{"formula": "double perovskite YNaCs2Br6", "xc": "r2SCAN with spin-orbit coupling", "valley splitting energy at the top of the valence band with the r2SCAN meta-GGA [meV]": 0.000}
{"formula": "Tl2HgSnTe4", "sg": "I-42m", "xc": "r2SCAN with spin-orbit coupling", "valley splitting energy at the top of the valence band with the r2SCAN meta-GGA [meV]": 0.000}